Computed values

At the HSE06 hybrid DFT level, a (100) slab of Ag3Cu (space group P4/nmm) (7.1 Å film) shows a work function φ of 4.08 eV.

At the DFT-LDA level, MgCN2 (space group R-3m) shows a theoretical band gap of 3.65 eV.